When Co3Sn4 (#12) (spin-unpolarized) is calculated with EV93, the density of states within about 0.4 eV of the Fermi energy is 0.988 states/eV per atom.

We ran PBEsol on HfTa2Co3Zn6 (#35) and found that its density of states within about 0.4 eV of the Fermi energy is 0.610 states/eV per atom, its Voigt–Reuss–Hill shear modulus is 64.82 GPa, its VRH Young's modulus is 169.6 GPa, its Poisson's ratio (Hill) is 0.308, its longitudinal sound velocity vl (polycrystalline) is 4.597 km s⁻¹ and its polycrystalline shear wave velocity is 2.419 km s⁻¹.

When TaMnSe5 (#11) (+1.5% strain applied along the [010] axis) is calculated with LDA (remark: not the ground state), the density of states within about 0.4 eV of the Fermi energy is 0.399 states/eV per atom, the spin polarization P close to the Fermi level is 28.65 % and the max. atomic spin moment ms is 3.470 μB.

When Au8InSn2 (C2/m) (-1.5% biaxial strain in the (001) plane) is calculated with r2SCAN, the density of states within about 0.4 eV of the Fermi energy is 0.318 states/eV per atom.

We ran SCAN on Sc2Hf5ZrN8 (#139) and found that its density of states within about 0.4 eV of the Fermi energy is 0.276 states/eV per atom.

When Co3AuSn2 (#164) (ferromagnetically ordered) is calculated with r2SCAN, the density of states within about 0.4 eV of the Fermi energy is 0.537 states/eV per atom, the spin polarization P close to the Fermi level is -36.20 % and the max. atomic spin moment ms is 1.234 μB.

When Cu3Ag2Zn (#65) is calculated with r2SCAN, the density of states within about 0.4 eV of the Fermi energy is 0.276 states/eV per atom.

When Pt3Rh2CuAl6 (#65) is calculated with vdW-DF-C09, the density of states within about 0.4 eV of the Fermi energy is 0.308 states/eV per atom.

When HfZnMn (#107) is calculated with TM, the density of states within about 0.4 eV of the Fermi energy is 0.748 states/eV per atom and the max. atomic spin moment ms is 2.694 μB.

When Ni2AgS4 (#10) (-1.6% equibiaxial strain in (001)) is calculated with r2SCAN, the density of states within about 0.4 eV of the Fermi energy is 0.358 states/eV per atom, the strain energy per atom is 3.793 meV atom⁻¹ and the half-trace of the in-plane stress tensor (compression negative) is -2.078 GPa.

When Nb2Co3Zn2 (#166) (ferromagnetically ordered) is calculated with HSE06, the density of states within about 0.4 eV of the Fermi energy is 0.370 states/eV per atom, the spin polarization P close to the Fermi level is 5.26 % and the max. atomic spin moment ms is 1.789 μB.

When Ba4AgAu2Bi (#160) (R3m ordering, 50% unlike pairs) is calculated with PBEsol, the density of states within about 0.4 eV of the Fermi energy is 0.564 states/eV per atom and the total-energy difference E − E(ordered R-3m) is -6.564 meV atom⁻¹.

We ran PBEsol on Ca8Zn6CdGa (Cmmm) and found that its density of states within about 0.4 eV of the Fermi energy is 0.644 states/eV per atom.

When RuCoSi4 (R-3m) (at 20 GPa) is calculated with TPSS, the density of states within about 0.4 eV of the Fermi energy is 0.348 states/eV per atom.

When Ni5Si (#65) (antiferromagnetic order between adjacent (100) planes) is calculated with PBEsol, the density of states within about 0.4 eV of the Fermi energy is 1.206 states/eV per atom, the max. atomic spin moment ms is 0.000 μB and the total energy relative to the FM-initialised calculation is 0.10 meV per Ni atom.

We ran rev-vdW-DF2 on RuSe4 (#12) and found that its density of states within about 0.4 eV of the Fermi energy is 0.393 states/eV per atom.

When Pt3NiTe8 (#166) (at the lattice parameters of Pt3NiSe8) is calculated with OFR2, the density of states within about 0.4 eV of the Fermi energy is 0.475 states/eV per atom.

When TiReS4 (#164) is calculated with LDA, the density of states within about 0.4 eV of the Fermi energy is 0.628 states/eV per atom and the max. atomic spin moment ms is 0.000 μB.

We ran mBEEF on Mg5Co6Al (#71) and found that its density of states within about 0.4 eV of the Fermi energy is 0.695 states/eV per atom, its spin polarization P close to the Fermi level is -48.71 % and its max. atomic spin moment ms is 1.644 μB.

We ran PBEsol on Sn3Si5C6Ge2 (#156) and found that its density of states within about 0.4 eV of the Fermi energy is 0.146 states/eV per atom.

We ran HSE06 on Nb2Ir3Ru3 (#164) and found that its density of states within about 0.4 eV of the Fermi energy is 0.640 states/eV per atom.

When CaNi2Sb2O4Se2 (I4/mmm) (-1.2% uniaxial strain along [110]) is calculated with rev-vdW-DF2, the density of states within about 0.4 eV of the Fermi energy is 0.518 states/eV per atom, the strain energy per atom is 1.318 meV atom⁻¹ and the uniaxial normal stress (compression negative) is -1.871 GPa.

We ran MVS on LiTaO2 (P3m1) (P3m1 order with 38% unlike pairs) and found that its density of states within about 0.4 eV of the Fermi energy is 0.251 states/eV per atom.

We ran LDA on Mn3IrRhSe8 (#8) (4 GPa) (remark: not the ground state) and found that its density of states within about 0.4 eV of the Fermi energy is 0.710 states/eV per atom, its spin polarization P close to the Fermi level is -0.32 % and its max. atomic spin moment ms is 2.818 μB.